Computed values

Formula  System  Functional  Outward normal displacement Δz of SiCl at 145.93 fs [Å]  Outward normal displacement Δz of SiCl at 179.79 fs [Å]  Outward normal displacement Δz of SiCl at 214.77 fs [Å]  Outward normal displacement Δz of SiCl at 253.08 fs [Å]  Outward normal displacement Δz of SiCl at 292.35 fs [Å]
Si(100)-(2×1), with one Cl on each dimer atom  recoil ejection of SiCl from the surface, kick 25° from the outward normal at a random open azimuth to the group SiCl as a whole, which has 3 Si-Si bonds to the surface and whose Si lies 1.94 Å below the highest atom, 1.18 nm² cell at 0 K, one trajectory after a recoil of 9.442 eV  r²SCAN molecular dynamics  3.55  4.03  4.51  5.03  5.54